Calculated properties

compound & symmetry & case & theory & remark & defect formation enthalpy ΔH_f [eV] \\
\hline
Sn2GeSi3N8 & Pm & neutral Si-on-Sn antisite defect (site 2 of 2), 28-atom cell, from the pure elements & PBEsol & doubtful & -3.65 \\
Al3As2Sb & P3m1 & neutral Al vacancy (next to 3 As and 1 Sb), 54-atom cell, from the pure elements & r²SCAN & doubtful & 3.63 \\
L12 InNi3 & - & neutral Ni vacancy, 32-atom cell, Ni-rich & MACE-MPA-0 (machine-learned potential) & - & 0.85 \\
Li3Sb & Pm-3m & neutral Li vacancy (site 2 of 2), 32-atom cell, Li-rich & revTPSS & doubtful: it includes the strain energy of another functional's geometry & 1.09 \\